DFT results

At the PET-MAD-S 1.6 (machine-learned potential) level, CGe<sub>2</sub>Si<sub>5</sub> (space group I-42m) shows a V/N of 17.6 Å³ per atom.
According to SevenNet-0+D3(BJ) (machine-learned potential), Sr4Sb3AsH4 (space group Cm) (remark: doubtful: it relaxed to a cell whose proportions differ from the given one's by over 8%) has a formation energy per atom of -0.71 eV atom⁻¹.
According to LDA, ZnMnSe<sub>2</sub> (space group P-4m2) (remark: not the ground state; without LO-TO splitting) has a highest-frequency Γ mode without LO–TO splitting of 247 1/cm.
According to PBEsol, Fe<sub>2</sub>MnGe (space group Fm-3m) has a V/N of 11.1 Å³ per atom.